First-principles data

formula	symmetry	system	method	remark	result	measured
NiAs-type CrTe	-	-	r2SCAN+SOC	-	DOS within ~0.2 eV of EF 0.368 states/eV per atom; highest spin magnetic moment among all atomic sites 3.944 μB; maximum on-site orbital magnetic moment (absolute value) 0.014 μB	ordered moment = 2.45 μB (NiAs type, for Cr)
Ta₂CO	P3m1	cell parameters taken from Ta₂CN	r²SCAN	-	DOS within ~0.2 eV of EF 0.148 states/eV per atom; orientationally averaged unscreened plasma frequency 2.640 eV; in-plane Drude plasma frequency 3.006 eV; intraband plasma frequency ωp (E ∥ c) 1.685 eV; product of resistivity and electron mean free path, averaged over directions 41.88 10⁻¹⁶ Ω m²; resistivity–mean free path product in the basal plane 33.30 10⁻¹⁶ Ω m²	-
CuGeAsSe	R3m	-	PBEsol+SOC	-	DOS within ~0.2 eV of EF 0.165 states/eV per atom; mean magnitude of the group velocity on the Fermi surface 4.146 10⁵ m/s	-
TaWS₃Te	P3m1	+3% strain along [1-100], no Poisson relaxation	r²SCAN	-	DOS within ~0.2 eV of EF 0.432 states/eV per atom	-
ordered BaRhSi₁.₅Ge₁.₅	C2	-	r²SCAN	-	DOS within ~0.2 eV of EF 0.398 states/eV per atom	-
Rh₃Zn	P4/mmm	-	r2SCAN+SOC	-	DOS within ~0.2 eV of EF 1.067 states/eV per atom	-
Ta₂W₂Cu	I4/mmm	-	LAK	-	DOS within ~0.2 eV of EF 0.591 states/eV per atom	-
Ca2GeSi	Amm2	-	SCAN	-	DOS within ~0.2 eV of EF 0.379 states/eV per atom; mean magnitude of the group velocity on the Fermi surface 3.741 10⁵ m/s	-
WMoRhPt	Pmmm	-	r²SCAN	-	DOS within ~0.2 eV of EF 0.650 states/eV per atom; mean magnitude of the group velocity on the Fermi surface 4.521 10⁵ m/s; orientationally averaged unscreened plasma frequency 6.331 eV; product of resistivity and electron mean free path, averaged over directions 8.450 10⁻¹⁶ Ω m²	-
Ru₂CoAl₄	R-3m	-	r2SCAN+rVV10	-	DOS within ~0.2 eV of EF 0.489 states/eV per atom	-
ζ′-Au₅Sn	-	uniaxial strain ε = +0.75% along [0001]	r2SCAN+D3(BJ)-ATM+SOC	-	DOS within ~0.2 eV of EF 0.258 states/eV per atom	-
VRu3	Pm-3m	-	OFR2	-	DOS within ~0.2 eV of EF 1.158 states/eV per atom; mean magnitude of the group velocity on the Fermi surface 4.436 10⁵ m/s	-
Mo2GeSi3	C2	-	SG4	-	DOS within ~0.2 eV of EF 0.250 states/eV per atom	-
WPd₂Ag	P4/mmm	(001)-plane biaxial strain: +1.5%, cell clamped out of plane	DFT-LDA	-	DOS within ~0.2 eV of EF 0.475 states/eV per atom; mean magnitude of the group velocity on the Fermi surface 5.459 10⁵ m/s	-
SrCuO2	Cmcm	-2% biaxial strain in the (010) plane	HSE	doubtful: a missing or small moment may come from starting with too little spin, or none	DOS within ~0.2 eV of EF 0.130 states/eV per atom	-
rutile NbO₂	-	P = 2.5 GPa	HSE	-	DOS within ~0.2 eV of EF 0.244 states/eV per atom	-